{"formula": "N in place of O at the head-to-tail 90° domain wall on (011) in polar orthorhombic (Pca21) HfO2", "case": "a twin that exchanges b and c, by the operation (a,c,b), charge -1, defect at (0.25, 0.75, 0.25) of the non-polar parent's cell, O site 3-fold in one domain and 4-fold in the other, one defect per 74 Å² of wall, wall moving with oxygen staying in its cation tetrahedron", "xc": "PBEsol on r2SCAN+rVV10 geometries", "remark": "not checked against measurements; the periodic cell distorts the wall's potential step; the wall slides freely from some places; uncorrected for its images' field, which can attract the wall", "highest overall climb for the wall to pass the defect (easier direction) [eV]": 0.141, "highest overall climb for the wall to pass the defect (harder direction) [eV]": 0.564}
{"formula": "reaction MoHCp(CO)3* + O* → MoHCp(CO)2* + CO2* on Mo(110)", "xc": "rev-vdW-DF2", "remark": "this method puts whole depositions too far uphill", "reaction energy (each species adsorbed separately) [eV]": 0.87}
{"formula": "hydrogen-containing amorphous carbon (36 at.% H, cell formula C96H54)", "case": "one Ne atom, at the bottleneck in one periodic cell, closest contact 1.99 Å between Ne of the gas and H of the glass, opening centred 1.89 Å from the nearest atom of the undisturbed structure", "xc": "rev-vdW-DF2 on r2SCAN+rVV10 geometries", "remark": "not checked against measurements; the glass is a bond-switching model", "barrier to permeation (highest point of the easiest path through the glass, relative to the free gas) [eV]": 0.55, "barrier to diffusion (highest point of the easiest path through the glass, relative to the lowest site) [eV]": 0.67}
{"formula": "hydroxylated wurtzite ZnO(0001), OH_br density = 5.6 nm⁻² (br = bridging)", "case": "reaction O-H* + HfCl4 → O-HfCl3* + HCl (first ligand exchange), surface supercell of 1.08 nm²", "xc": "r2SCAN+rVV10", "remark": "the polar slab has an unscreened field", "zero-point correction to the reaction energy (from the separated reactants to the separated products) [eV]": -0.08}
{"formula": "amorphous In-Ga-Zn-O (In:Ga:Zn = 1:1:2)", "case": "O atom (bonded to 2 In and 1 Zn; to 2 In and 2 Zn without the defect; 1.64 Å from the defect) at interstitial H (charge -1; as a hydroxyl; nearest metals In at 2.5 Å, In at 2.6 Å, Zn at 2.6 Å, Zn at 2.8 Å and In at 2.9 Å)", "xc": "HSE06 on r2SCAN geometries", "remark": "such values missed their lab check; a learned potential made the glass; metals trap two of the electrons, and in HSE06 such forms are almost never as stable as charge +1", "quadrupole coupling C_Q of ¹⁷O [MHz]": -3.55}
{"formula": "elementary step *SiH4 → *SiH3 + *H on tetragonal-phase MoSi2(110) with mixed Mo/Si termination", "xc": "RPBE//rev-vdW-DF2", "activation barrier from the adsorbed reactant [eV]": 0.03, "energy of the transition state relative to the gas-phase reactant [eV]": -0.59}
{"formula": "C2F5CN(g) dissociating to C2F5(g) and CN(g)", "case": "parent molecule: pentafluoropropionitrile", "xc": "r2SCAN-D4//ωB97X-D3(BJ)", "remark": "not checked against measurements", "bond dissociation energy at 0 K [eV]": 4.52}
{"formula": "gas-phase reaction Ru(C2H5)Cp(CO) + SiH3OH → RuH(OSiH3)(C2H5)Cp(CO)", "case": "second reactant: a molecular model of a lone silanol, in its smallest model; surface modeled: silica", "xc": "transition-state theory with Eckart tunneling on ωB97M-V//ωB97X-D3(BJ)", "remark": "not checked against measurements", "log10 of the reaction probability per collision (100 °C, high-pressure limit)": -17.4, "log10 of the reaction probability per collision (200 °C, high-pressure limit)": -15.0, "log10 of the reaction probability per collision (300 °C, high-pressure limit)": -13.5, "log10 of the reaction probability per collision (400 °C, high-pressure limit)": -12.3}
{"formula": "H3PO4-induced Nb–N bond rupture in the oxidized niobium nitride surface model NbO(OH)2-NHNbO(OH)2 under aqueous conditions", "case": "with 3 extra explicit water molecules and 1 M etchant, route where the new group first attaches to the metal", "xc": "PBE0-D3(BJ)/SMD//B3LYP-D4", "remark": "this method missed its lab check; includes the metal's uptake of water; the metal may hold too few waters; forms with a further bridge, which can be much lower, were left out", "Gibbs energy of the reactant complex relative to the separated reactants (25 °C) [kJ/mol]": -38.7, "Gibbs energy of the first transition state relative to the separated reactants (Nb-O forms, 25 °C) [kJ/mol]": -20.7, "Gibbs energy of the first intermediate relative to the separated reactants (with the bond whole and a new group other than water on the metal, 25 °C) [kJ/mol]": -32.8, "Gibbs energy of the second transition state relative to the separated reactants (H transfer, 25 °C) [kJ/mol]": -34.6, "Gibbs energy of the second intermediate relative to the separated reactants (with the bond whole and a new group other than water on the metal, 25 °C) [kJ/mol]": -82.5, "Gibbs energy of the third transition state relative to the separated reactants (Nb-O forms, 25 °C) [kJ/mol]": -52.4}
{"formula": "gas-phase dissociation InCl(OtBu)⁺ → In(OtBu)⁺ + Cl", "xc": "ωB97M-V//ωB97X-D3(BJ)", "remark": "not checked against measurements; the ion is at best metastable", "dissociation energy at 0 K [eV]": 2.83}
{"formula": "a-InGaZnO4 model prepared by cooling at 270 K/ps", "case": "In atom (bonded to 6 O; 3.09 Å from the defect) at interstitial H (charge -1; as H on metal; nearest metals Ga at 1.6 Å, Zn at 2.3 Å, Zn at 2.5 Å, In at 3.1 Å and Ga at 3.1 Å)", "xc": "HSE06 on r2SCAN geometries", "remark": "such values missed their lab check, which had only other elements; a learned potential made the glass; usually not the lowest form at this charge", "quadrupole coupling C_Q of ¹¹⁵In [MHz]": 380}
{"formula": "a free-standing (001) film of 6 cation layers cut from monoclinic (P21/c) HfO2", "case": "2×1 cell, bare, doped with 2 Gd for Hf and 1 O vacancy per 53 Å² cell, dopants in the middle layers", "xc": "r2SCAN on r2SCAN+rVV10 geometries", "remark": "not checked against measurements; the doped film is only metastable", "solution energy (taking up bixbyite Gd2O3 and giving off monoclinic HfO2) [eV per Gd]": 0.833, "magnitude of the change on doping in the vacuum-level step [eV]": 0.52}
{"formula": "bixbyite In2O3", "case": "substitutional Mg impurity at the In site (Mg_In), charge +1, spin 1, on the In site with 6 O at a mean 2.19 Å, about C1 symmetry, nucleus: In with 5 O at 2.09 to 2.20 Å, 3.7 Å from the atom with the most spin", "xc": "DD-PBE0 on HSE06 geometries", "remark": "a lower, rearranged state exists", "quadrupole coupling eQVzz/h of ¹¹⁵In [MHz]": -118, "net spin on the atom (in its Voronoi cell) [electrons]": -0.004}
{"formula": "surface-hydroxylated m-HfO2(-111) (2.3 OH_t and 2.3 OH_br per nm²)", "case": "C atom (bonded to 2 F and C, and to O of the surface) of intact adsorbed hexafluorobutadiene, 0.76 nm⁻² coverage", "xc": "PBEsol ΔSCF on r2SCAN+rVV10 geometries", "remark": "its lab check passed, but had no case like this; a bond of the surface opens", "core-level C 1s binding energy (from the vacuum level of the adsorbate-free surface, calibrated to one measured line) [eV]": 295.32}
{"formula": "reaction MoCl(g) → Mo(g) + Cl(g)", "xc": "ωB97M-V//ωB97X-D3(BJ)", "remark": "not checked against measurements", "bond dissociation energy at 0 K [eV]": 3.85}
{"formula": "β-Si3N4(0001) with 6.0 × 10¹⁴ NH2/cm² and 6.0 × 10¹⁴ NH/cm²", "case": "etch step (*N)2(*NH)Si(OH) + HF(g) + H2O(g) → (*N)2(*NH)SiF + H2O(g) + H2O(g) (HF replacing OH, with H2O as the proton's relay), in-plane cell area of 1.50 nm²", "xc": "HSE06-D3(BJ)//r2SCAN+rVV10", "remark": "not checked against measurements", "co-adsorption energy of both molecules before reaction (negative if bound) [eV]": -1.27, "reaction energy (from the separated reactants to the separated products) [eV]": -0.21, "reaction energy (from the separated reactants to the adsorbed products, before desorption) [eV]": -1.18, "desorption energy of both gaseous products [eV]": 0.97}
{"formula": "gas-phase reaction WCl5 → WCl4 + Cl", "xc": "a collision-limit estimate on CCSD(T)//PBE0-D3(BJ)", "remark": "not checked against measurements; spin-orbit coupling is treated only roughly", "log10 of an upper bound on the high-pressure rate constant in s⁻¹ (200 °C)": -11.7, "log10 of an upper bound on the high-pressure rate constant in s⁻¹ (300 °C)": -6.8, "log10 of an upper bound on the high-pressure rate constant in s⁻¹ (400 °C)": -3.3}
{"formula": "clean Ru(0001)", "case": "reaction Ru(dmpd)2 → C14H21Ru* + H* (by C-H scission; Ru(dmpd)2 = bis(2,4-dimethylpentadienyl)ruthenium) at a full inhibitor layer of bis(dimethylamino)dimethylsilane (bound by SiMe2(NMe2)2 → SiC6H17N2* + ½ H2; 1.9 per nm²), supercell area of 1.57 nm²", "xc": "optB88-vdW//r2SCAN+rVV10", "remark": "not checked against measurements; a product has no bond to the surface, and might desorb; the inhibitors move aside, over an unknown barrier", "reaction energy (from the separated reactants to the adsorbed products) [eV]": 0.70}
{"formula": "the reaction CCHCHCHCHC* → CHCHCHC* + CHC* on Si-terminated C54-TiSi2(111)", "xc": "r2SCAN+rVV10//rev-vdW-DF2", "remark": "the same calculation in rev-vdW-DF2 missed its lab check; the barrier may be far too high, as the path may not begin at the reactant's lowest pose", "activation barrier from the adsorbed reactant [eV]": 1.11}
{"formula": "migration of the H atom deeper into RuAl at its Al-terminated (100) surface", "case": "most weakly bound H adatom at a coverage of 9.8 atoms/nm² (7 per cell), the rest remaining adsorbed, from its most stable surface site to its most stable subsurface site within 2.15 Å of the surface", "xc": "RPBE on rescaled rev-vdW-DF2 geometries", "remark": "not checked against measurements", "overall barrier (without zero-point energy) [eV]": 1.00}
{"formula": "amorphous gallium zinc oxide with an atomic Ga:Zn ratio of 2:1", "case": "Ga atom (bonded to 5 O; to 4 O without the defect; 2.52 Å from the defect) at interstitial H (charge -1; as a hydroxyl; nearest metals Ga at 2.5 Å, Ga at 2.5 Å, Zn at 2.6 Å, Zn at 2.7 Å and Ga at 3.1 Å)", "xc": "r²SCAN", "remark": "not checked against measurements; a learned potential made the glass; metals trap two of the electrons, and in HSE06 such forms are almost never as stable as charge +1; includes a lasting rearrangement of the glass; without the cell's charged background, about 0.2 eV higher per unit of positive charge; with the core hole its sign may differ", "initial-state Ga 1s binding-energy shift (relative to its element's mean in the defect-free film) [eV]": -0.18, "initial-state Ga 1s binding-energy shift (relative to the same atom without the defect) [eV]": -0.19}
{"formula": "amorphous SiO2 with 4.1 OH per nm²", "case": "reaction O-H* + SiMe3(OEt) → O-SiMe3* + EtOH (first ligand exchange), 1.45 nm² cell", "xc": "transition-state theory on ωB97M-V//r2SCAN+rVV10 with a CCSD(T) cluster correction", "remark": "r2SCAN+rVV10 missed its lab check on barriers; one patch of a glass that a learned potential made", "log10 of the rate constant of crossing the barrier in s⁻¹ (from the adsorbed state, 100 °C)": -6.4, "log10 of the rate constant of crossing the barrier in s⁻¹ (from the adsorbed state, 200 °C)": -2.6, "log10 of the rate constant of crossing the barrier in s⁻¹ (from the adsorbed state, 300 °C)": -0.1, "log10 of the rate constant of crossing the barrier in s⁻¹ (from the adsorbed state, 400 °C)": 1.6}
{"formula": "reactant complex of the gas-phase ligand exchange Rh(C2H4)2Cp + AlH3 → RhH(C2H4)2 + AlH2Cp", "case": "calculated as a singlet", "xc": "ωB97X-D3(BJ)", "Al-C distance (bond that the reaction forms) [Å]": 2.93, "Al-C Mayer bond order (bond that the reaction forms)": 0.07}
{"formula": "the gas-phase ion-pair formation e⁻ + Ge2H4 → GeH2⁺ (as loosely held pieces) + GeH2⁻ + e⁻", "case": "parent molecule: digermene", "xc": "r2SCAN-D4//ωB97X-D3(BJ)", "remark": "not checked against measurements", "thermochemical threshold energy at 0 K [eV]": 9.72}
{"formula": "neutral F atom interacting with a neutral Hg atom in vacuum", "case": "Hg → F (at rest), vs. E_lab, classical scattering on the repulsive part of V(r), lowest state found", "xc": "scalar-relativistic r2SCAN", "remark": "not checked against measurements", "nuclear stopping cross section (at 1156 eV) [eV Å²]": 615, "nuclear stopping cross section (at 3468 eV) [eV Å²]": 1120, "nuclear stopping cross section (at 11558 eV) [eV Å²]": 1940, "nuclear stopping cross section (at 34675 eV) [eV Å²]": 2850}
{"formula": "gas-phase reaction [GaMe2(OtBu)]2 → 2 GaMe2(OtBu)", "xc": "a collision-limit estimate on ωB97M(2)//PBE0-D3(BJ)", "remark": "not checked against measurements", "log10 of an upper bound on the high-pressure rate constant in s⁻¹ (200 °C)": -0.6, "log10 of an upper bound on the high-pressure rate constant in s⁻¹ (300 °C)": 3.2, "log10 of an upper bound on the high-pressure rate constant in s⁻¹ (400 °C)": 5.8}
{"formula": "gas-phase dissociative ionization e⁻ + Mg(NMe2)2 → Mg(NMe2) + NMe2⁺ + 2 e⁻", "xc": "r2SCAN-D4//ωB97X-D3(BJ)", "remark": "not checked against measurements; a ground state's spin is unsure; the ion is taken intact, though it has a lower isomer", "thermochemical threshold energy at 0 K [eV]": 11.16}
{"formula": "4H-CSi", "case": "substitutional B impurity at the C site (B_C), 4H polytype, charge 0, spin 1/2, on the quasi-cubic site of C, about C1 symmetry, nucleus: Si with 3 C at 1.87 to 1.90 Å and 1 B at 1.99 Å, 1.99 Å from the atom with the most spin", "xc": "DD-PBE0 on HSE06 geometries", "remark": "the isotropic part lacks core polarization", "isotropic ²⁹Si hyperfine coupling a [MHz]": -22.9, "axial ²⁹Si hyperfine coupling b (A∥ = a + 2b) [MHz]": -18.2}
{"formula": "diamond cubic Si", "case": "substitutional Bi impurity neighboring a substitutional N impurity (Bi_Si–N_Si), charge 0, atom: N with 3 Si at 1.84 Å, part of the defect", "xc": "r2SCAN ΔSCF", "remark": "such values missed their lab check; one k-point can split like atoms by about 0.3 eV", "core-level N 1s binding-energy shift (relative to N on Si's site at charge -1) [eV]": 0.40, "initial-state part of the N 1s shift (relative to N on Si's site at charge -1) [eV]": 0.39, "final-state (screening) part of the N 1s shift (relative to N on Si's site at charge -1) [eV]": 0.01}
{"formula": "gaseous Al(NH2)", "case": "name: amidoaluminium", "xc": "binary-encounter-Bethe (BEB) theory on Hartree-Fock orbitals with an ωB97M-V threshold", "remark": "not checked against measurements", "electron-impact ionization rate coefficient (Maxwellian electrons, kT = 2 eV) [m³/s]": 5.7e-16, "electron-impact ionization rate coefficient (Maxwellian electrons, kT = 3 eV) [m³/s]": 3.3e-15, "electron-impact ionization rate coefficient (Maxwellian electrons, kT = 5 eV) [m³/s]": 1.5e-14, "electron-impact ionization rate coefficient (Maxwellian electrons, kT = 10 eV) [m³/s]": 6e-14}
{"formula": "the gas-phase dissociative ionization e⁻ + MoMeCl2 → MoMeCl⁺ + Cl + 2 e⁻", "xc": "B2GP-PLYP-D3(BJ)//ωB97X-D3(BJ)", "remark": "not checked against measurements", "thermochemical threshold energy at 0 K [eV]": 12.12}
{"formula": "ZrO2 (Pca2₁) doped with Ti at 9.38% of the cation sublattice", "case": "fully relaxed Zr29Ti3O64 supercell, one special quasi-random structure", "xc": "PBEsol", "remark": "not checked against measurements", "lattice constant a [Å]": 5.257, "lattice constant b [Å]": 5.020, "lattice constant c [Å]": 5.052}